Simulation summary

We ran r²SCAN on one added atom of nickel in CoSi2 (space group Fm-3m, No. 225) (on a Co site, having kicked out the Co atom) and found that its distance from the Ni defect atom to the nearest Co site of the perfect lattice is 0.06 Å.